First-principles data

HgS2 (space group Pbca) by HSE06 => computed band gap 1.8 eV
AgMgGaTe₃ (space group Cc) by HSE06 => computed band gap 1.6 eV
BaY₂MgO₅ (space group Pnma) by HSE06 => computed band gap 5.0 eV
Pt31HfS32 (space group Imm2) by r2SCAN => computed band gap 0.0 eV
AgInSnS₄ (space group Imma) by HSE06 => computed band gap 1.4 eV
LaHfSbO₆ (space group P312) by HSE06 => computed band gap 5.3 eV
LaGeS₃ (space group P2₁/c), start: r²SCAN by GW (G₀W₀@r²SCAN) => computed band gap 3.5 eV
Ag₂HgO₂ (space group P4₃2₁2) by HSE06 => computed band gap 1.4 eV
scheelite-type bismuth arsenate by PBE0 => computed band gap 5.1 eV
Ba₂PdO₃ (space group Immm) by r²SCAN+rVV10 => computed band gap 0.3 eV
SrZn₂O₃ (space group Cmc2₁) by r²SCAN+rVV10 => computed band gap 2.1 eV
KIrS₂ (space group R3̄m) by HSE06 => computed band gap 2.3 eV